{"compound": "MgMnCu2N", "space_group": "P4/mmm", "method": "vdW-DF-cx", "total magnetic moment per atom [μ_B/atom]": 0.00}
{"compound": "orthorhombic Eu₂BiSb₂", "space_group": "#71", "system": "+1% uniaxial strain along [010]", "method": "PBEsol", "total magnetic moment per atom [μ_B/atom]": 2.71}
{"compound": "trigonal Mo₂Re₂S₃Te₅", "space_group": "#156", "system": "at 0.5 GPa", "method": "r2SCAN+rVV10", "total magnetic moment per atom [μ_B/atom]": 0.08}
{"compound": "Mn3Si", "space_group": "Fm-3m", "system": "-0.5% biaxial strain in the (001) plane", "method": "LDA", "total magnetic moment per atom [μ_B/atom]": 0.33}
{"compound": "trigonal SrFe₂Se₆", "space_group": "#162", "system": "at 1 GPa", "method": "r2SCAN", "total magnetic moment per atom [μ_B/atom]": 0.54}
{"compound": "rock-salt cobalt(II) oxide", "method": "LDA", "remark": "not the ground state", "total magnetic moment per atom [μ_B/atom]": 1.27}
{"compound": "tetragonal Hf₄Fe₃Ir", "space_group": "#123", "method": "TASK", "total magnetic moment per atom [μ_B/atom]": 0.38}
{"compound": "Mo4Fe", "space_group": "I4/m", "method": "r2SCAN", "total magnetic moment per atom [μ_B/atom]": 0.53}